First-principles data

crystal, space group, case, theory, remark, result
*CH₂CHO + *O → *CH₂CO + *OH on Pt(111), -, -, harmonic transition-state theory on RPBE//rev-vdW-DF2, -, "log10(kf/s⁻¹) at 200 °C, per site at unit coverages 3.7; log10(kf/s⁻¹) at 300 °C, per site at unit coverages 5.4; log10(kf/s⁻¹) at 400 °C, per site at unit coverages 6.7; log10 of the reverse rate constant in s⁻¹ at 300 °C, per site at unit coverages -1.6"
the first transition state in the aqueous cleavage of the B-O bond of BF2-OSi(OH)3 (a cluster model of borosilicate glass) by two HF, -, "3 further explicit waters, etchant at 1 mol/L, its parts already together, associative path; at this point: B-F forms and 3 H transfers", B3LYP-D4/C-PCM, -, B–O_LG distance (LG: leaving group) 1.347 Å; magnitude of the unstable-mode frequency 189 1/cm; length of the forming B–F bond 2.220 Å; angle between the incoming and leaving groups at the reaction center 98 degrees
Ni₃Si, "Pm3̄m, #221", "L12 structure, in tension along [110], other stresses relaxed", RPBE, past the first instability in r2SCAN, tensile Cauchy stress σ at a strain of 5% 9.72 GPa; tensile Cauchy stress σ at a strain of 7.5% 12.1 GPa; tensile Cauchy stress σ at a strain of 8.8% 12.7 GPa; tensile Cauchy stress σ at a strain of 10% 12.8 GPa; tensile Cauchy stress σ at a strain of 11.2% 12.6 GPa; tensile Cauchy stress σ at a strain of 12.5% 12.0 GPa
S diffusion toward the bulk at the Si-terminated Mo₃Si(110) surface, -, "1.5 S atoms/nm², from its most stable site up to 2.15 Å deep to that 2.15 to 4.3 Å deep", rev-vdW-DF2, "not checked against measurements; a host atom moved far off its site; metastable, as a structure with a displaced host atom lies lower", "energy barrier for the entire pathway, neglecting zero-point vibrational energy 2.55 eV; ΔZPE‡ 0 eV; pre-exponential factor at 300 °C 3.2e+12 s⁻¹"
"initially bare Cu₂O(111), after replacing 4.8 O per nm² by 2 Cl each", -, "reaction O(surface) + 2 HCl(g) → 2 Cl(surface) + H2O(g), 1.24 nm² cell", rev-vdW-DF2//r2SCAN+rVV10, "not checked against measurements; a rebuilt layer, which a real surface needn't reach", mean energy of reaction for building up this coverage from zero -2.15 eV; interval-averaged reaction energy (coverage from 2.4/nm² to the current coverage) -1.81 eV
reaction of SiBrI₃ with HI to form SiI₄ and HBr in the gas phase, -, -, ωB97X-D3(BJ), -, "Si–I internuclear separation for the new bond in the first-listed product 2.40 Å; Mayer bond order of the first product's new silicon–iodine bond 1.23; Hirshfeld atomic charge of silicon in product 1 0.15 e; r_H–Br (new bond in product 2) 1.42 Å; H-Br Mayer BO (bond formed, product 2) 0.99"
interstitial O near the a-HfO₂/a-InGa₃Zn₂O₈ interface, -, "6.3 Å into the amorphous InGa3Zn2O8 from interface 1, bonded to 1 Ga + 1 O at charge +1, bonded to 1 Ga + 1 In + 2 Zn at charge -2", hybrid DFT (HSE06), one site in one model; one charge is only metastable; the glass itself may hold the carrier; includes a wider rearrangement of the stack; the defect moves or rebonds away from this site; not converged with the cell's size; its depth differs with its charge; this method missed its lab check; includes rebonding, ΔQ (0/-1) 24.8 amu^½ Å
P on C's site near the interface of SiO2 on the polar faces of 4H-SiC, -, "1.2 Å into the 4H-SiC from interface 1, the Si face, (0001), of 4H-SiC against SiO2, at a site bonded to 4 Si", hybrid DFT (HSE06), one site in one model; one charge is only metastable; includes a wider rearrangement of the stack; its depth differs with its charge; this method missed its lab check, "Fermi level above the 4H-SiC VBM at which charge states +1 and -1 have equal formation energy 3.61 eV; ε(+1/-1) relative to the conduction band minimum of 4H-SiC, measured downward -0.47 eV; E(+1/-1) − EV, with EV of amorphous SiO₂ 5.77 eV; thermodynamic transition level (+1/-1), energy below the conduction band minimum of amorphous SiO₂ 1.70 eV"
wurtzite AlN, P63mc, "Ti on Al's site next to interstitial H, charge -2, spin 1, about Cs symmetry, nucleus: Al with 4 N at 1.84 to 1.93 Å, 3.04 Å from the atom with the most spin, mean of 2 alike", r2SCAN on HSE06 geometries, the isotropic part lacks core polarization, ²⁷Al Fermi contact coupling A_iso -0.94 MHz; b(²⁷Al) = (A∥ − A_iso)/2 1.13 MHz
tetragonal (P42/nmc) ZrO2 with Al on 3.12% of the cation sites and V on 3.12% of the cation sites, -, "stress-free, one quasi-random Zr30AlVO64 cell", r2SCAN+rVV10, not checked against measurements, "bulk modulus K (VRH) 185 GPa; Hill average of the shear modulus, μH 52 GPa"
bare Ag(111) surface, -, "ordered monolayer of the amine C8H19N (R-NH2 → RNH2*, R = octyl), 3.97 molecules per nm², 2 per cell", BEEF-vdW on rev-vdW-DF2 geometries, not checked against measurements, surface work function prior to functionalisation 4.64 eV
amorphous In-Zn-O with In:Zn = 5:1, -, "O atom (of a hydroxyl; neighbours In at 2.24 Å (which has 6 O), In at 2.42 Å (5 O), In at 2.51 Å (5 O); H at 0.971 Å; 0.97 Å from the defect) at an O vacancy holding two H (charge +2; as one H on metal and a hydroxyl; the missing O was bonded to 3 In; nearest metals In at 2.0 Å, In at 2.3 Å, In at 2.7 Å, Zn at 2.8 Å and In at 3.5 Å)", r2SCAN ΔSCF, "a learned potential made the glass; without the cell's charged background, about 0.2 eV higher per unit of positive charge", ΔBE(O 1s) relative to the O mean in the defect-free film 1.66 eV
(101)-oriented alpha-cristobalite SiO₂ with 4.9 Q3 Si-OH surface sites per nm², -, "band of the O-H stretch of OH bonded to Si (one mode per cell) at the reacting site before the step O-SiH2I* + H2O → O-SiH2(OH)* + HI (earlier: SiH2I2 binds at O-H and loses I as HI), 1.6 nm² cell", DFT-PBEsol, "not checked against measurements; rough, from few k-points", IR intensity per cell summed over both in-plane directions 1.8 km/mol
"C-doped GaP (F-43m, 7.7×10²⁰ cm⁻³, 3.12% of Ga sites substituted)", -, "periodic array of neutral dopants, at the undoped r2SCAN lattice, no spin-orbit coupling", LAK on r2SCAN geometries, not checked against measurements, theoretical mean energy of the majority-spin in-gap impurity band above the valence band maximum 1.61 eV; theoretical lower edge of the majority-spin in-gap impurity band relative to the VBM 1.21 eV; theoretical in-gap impurity band (IB) upper edge for majority spin (VBM = 0) 1.73 eV; in-gap impurity band filling (majority spin) 73 %; percentage carbon character of the dopant-induced in-gap band in the majority spin channel 19 %; weight of the majority-spin in-gap impurity band on the neighbors of C 35 %
Si (Fd-3m) with O on 1.56% of the Si sites (7.7×10²⁰ cm⁻³), -, "periodic array of neutral dopants, at the undoped r2SCAN lattice, site symmetry mm2, no spin-orbit coupling", DFT (r2SCAN), not checked against measurements, "folding-corrected conduction band slope dE/dk relative to the undoped band's, at the energy one electron per dopant would fill up to 0.94; spectral weight retained by the unfolded CB at the energy that one electron per dopant would fill it to 77 %; O character of the CB (at EF for 1 e⁻ per dopant) 1.2 %; pre-doping CB weight on the replaced atom at EF for 1 e⁻ per dopant 1.6 %"
HfZrO₄, "Pc, #7", "tungsten–aluminum defect pair (W(Hf)–Al(Zr)), polar orthorhombic phase, Hf and Zr in alternate (001) planes, charge +2, spin 1/2, about C1 symmetry, nucleus: Zr with 7 O at 2.06 to 2.30 Å, 3.64 Å from the atom with the most spin", hybrid DFT (HSE06), the isotropic part is numerically unsure by about 3 MHz; the isotropic part lacks core polarization, ⁹¹Zr isotropic hyperfine coupling constant 3.91 MHz
amorphous Ga-Zn-O with Ga:Zn = 2:1, -, "O atom (bonded to 2 Ga and 1 Zn; to 2 Ga without the defect; 3.55 Å from the defect) at an O vacancy holding one H (charge +1; as H on metal; the missing O was bonded to 2 Ga and 1 Zn; nearest metals Ga at 1.7 Å, Zn at 3.0 Å, Ga at 3.0 Å, Ga at 3.2 Å and Ga at 3.5 Å)", LAK on r2SCAN geometries, such values missed their lab check; a learned potential made the glass; includes a lasting rearrangement of the glass, ¹⁷O NMR quadrupolar coupling parameter C_Q 5.54 MHz
polar orthorhombic (Pca21) ZrO₂ with Ce on 12.5% of the cation sites, -, "(001) film at -2% biaxial strain, one quasi-random Zr28Ce4O64 cell, uniform polarization reversal with the polar and spacer layers swapping roles", DFT (LDA), not checked against measurements, "ferroelectric switching barrier 12.3 meV per formula unit; energy difference between the reversed and initial states at fixed dopant positions 6.6 meV per formula unit; ferroelectric polarization Ps along c, half of the total reversal 2P_s 50.8 μC/cm²"
O-site N near the a-Al₂O₃/a-InGaZnO₄ interface, -, 6.5 Å into the amorphous InGaZnO4 from interface 1, HISS, one site in one model; a metastable level in HSE06; the glass itself may hold the carrier; includes a wider rearrangement of the stack; an unsure charge correction; its depth differs with its charge; the same calculation in HSE06 missed its lab check, "E(+7/+6) − EV, with EV of amorphous InGaZnO₄ 2.83 eV"
LiF, Fm-3m, "cleavage on the (210) plane, cut between atomic planes 0.89 Å apart, with Li and F outermost on both sides", DFT (r2SCAN), -, unrelaxed separation energy at an opening displacement of 0.15 Å 0.064 J m⁻²; unrelaxed separation energy at an opening displacement of 0.3 Å 0.211 J m⁻²; unrelaxed separation energy at an opening displacement of 0.45 Å 0.390 J m⁻²; unrelaxed separation energy at an opening displacement of 0.51 Å 0.465 J m⁻²; unrelaxed separation energy at an opening displacement of 0.6 Å 0.576 J m⁻²; unrelaxed separation energy at an opening displacement of 0.8 Å 0.807 J m⁻²
ZrSi2, Cmcm, "Co migration by the vacancy mechanism, on Zr's site, paired with a vacancy of Zr, axes c < a < b", DFT (r2SCAN), not checked against measurements; activation energies built on it missed their lab check, migration energy along [100] 3.51 eV; upper bound on Em for in-plane migration in (010) 3.67 eV; upper bound on the migration barrier for three-dimensional diffusion 5.22 eV; energy of the highest solute–vacancy exchange transition state above the lowest-energy solute–vacancy pair 2.45 eV
hydroxylated α-Al₂O₃(0001) slab bearing 15.3 bridging OH per square nanometer of surface, -, "band of the rock of CH3 bonded to Al (mixed with the antisymmetric Al-O stretch of O bonded to three Al; bend of OH bonded to two Al; the highest in wavenumber of 3 such; one mode per cell) at the reacting site after the step O-SiMe3* + Al2Me6 → O-Al2Me5* + SiMe4 (earlier: SiMe3(NMe2) binds at O-H and loses NMe2 as HNMe2), 1.4 nm² cell", r2SCAN+rVV10, the product may have lower forms, relative contribution of the named vibration to the band 41 %
electron-impact cracking of SnCl₃(O₂CH) gas to SnCl₃⁺ + O₂CH + 2e⁻, -, -, CCSD(T)//ωB97X-D3(BJ), not checked against measurements, thermochemical threshold Eth(0 K) 12.48 eV
bare Rh(111) surface, -, "ordered monolayer of the amine C4H11N (R-NH2 → RNH2*, R = butyl), 4.6 molecules per nm², 2 per cell", rev-vdW-DF2, not checked against measurements, reaction energy per molecule relative to the uncoated surface and gas-phase molecules (negative = favorable) -1.27 eV; monolayer formation energy per unit area from the uncoated surface and the gas (negative if favourable) -5.8 eV/nm²; surface work function prior to functionalisation 5.46 eV
bare (110)-oriented rutile GeO₂ surface, -, "etch step NF3(g) → F (on 1 Ge) + NF2 (on 1 O) (NF3 breaking its N-F bond), 1.07 nm² cell", RPBE//r2SCAN+rVV10, not checked against measurements; sensitive to the slab's thickness, "forward barrier from the adsorbed state 0.52 eV; transition-state energy relative to the separated reactants 0.79 eV; Ea,rev 1.53 eV; Ea,overall (largest value of later-state energy minus earlier-state energy) 0.79 eV"
elementary step HCOOH* → CHOH* + O* on (CH₃)₃CN-covered Mo(110) with 2.9 preadsorbed (CH₃)₃CN per nm², -, 1.75 nm² cell, optB88-vdW//rev-vdW-DF2, not checked against measurements, ΔEr (each adsorbed species calculated separately) -1.44 eV
reaction of WO(CH₃O)₃Cl with CH₃OH to form WO(CH₃O)₄ and HCl in the gas phase, -, -, ωB97X-D3(BJ), -, "W–O internuclear separation for the new bond in the first-listed product 1.90 Å; Mayer bond order of the first product's new tungsten–oxygen bond 1.04; Hirshfeld atomic charge of tungsten in product 1 0.88 e; r_H–Cl (new bond in product 2) 1.28 Å; H-Cl Mayer BO (bond formed, product 2) 0.99"
TaN, "P6̄m2, #187", "vacancy-mediated migration of calcium, on Ta's site, paired with a vacancy of Ta, rich limits set by the pure elements or spontaneous vacancies, ignoring other compounds", PBEsol on r2SCAN geometries, the same calculation in r2SCAN missed its lab check; a structure wasn't relaxed in its final electronic state; diffusion in real samples may be far faster, Q with thermal equilibrium vacancies (Ta-rich limit) 6.69 eV; Q with thermal equilibrium vacancies (N-rich limit) 4.02 eV
non-crystalline In–Ga–Zn oxide with [In]:[Ga]:[Zn] = 1:1:2, -, "In atom (bonded to 4 O; 3.88 Å from the defect) at interstitial H (charge +1; as a hydroxyl; nearest metals Zn at 2.3 Å, Zn at 2.4 Å, Ga at 2.8 Å, Zn at 3.1 Å and Ga at 3.2 Å)", DFT (r2SCAN), "such values missed their lab check, which had only other elements; a learned potential made the glass; the sign means little, as η is near 1", QCC C_Q for In-115 -177 MHz; quadrupolar asymmetry parameter ηQ 0.90
Si, -, "manganese–gallium defect pair (Mnᵢ–Ga(Si)), charge +1, spin 5/2, about C3v symmetry, nucleus: Si with 4 Si at 2.34 to 2.42 Å and 1 Mn at 2.52 Å, 2.52 Å from the atom with the most spin, mean of 3 alike", hybrid DFT (HSE06), the isotropic part lacks core polarization, A_iso(²⁹Si) 3.96 MHz; anisotropic HF interaction constant b for ²⁹Si (defined by A∥ = a + 2b) 0.80 MHz
amorphous In-Ga-Zn oxide (In:Ga:Zn = 1:3:6), -, "O atom (bonded to 2 In and 2 Zn; 3.24 Å from the defect) at an O vacancy (charge +2; the missing O was bonded to 3 In and 1 Zn; nearest metals Zn at 2.4 Å, In at 2.4 Å, In at 2.5 Å, In at 2.7 Å and In at 2.9 Å)", DFT (r2SCAN), "not checked against measurements; a learned potential made the glass; includes a lasting rearrangement of the glass; without the cell's charged background, about 0.2 eV higher per unit of positive charge; with the core hole its sign may differ", initial-state chemical shift of the O 1s binding energy from its mean in the defect-free film -0.21 eV; initial-state ΔBE(O 1s) vs. the same atom without the defect 0.32 eV
Mo on Cu sites at the (211) twin boundary in θ-CuAl₂, -, "substituting on the most open Cu site, one solute atom per 0.74 nm²", DFT (r2SCAN), not checked against measurements, segregation energy relative to a substitutional site in bulk CuAl₂ (negative = favorable segregation) -0.79 eV